{"formula": "Ca3AsCl3", "sg": "Pm-3m", "case": "Cl(i)^0 defect, 28-atom cell, from the pure elements", "xc": "MACE-MPA-0 (machine-learned potential)", "defect formation enthalpy ΔH_f [eV]": -1.61}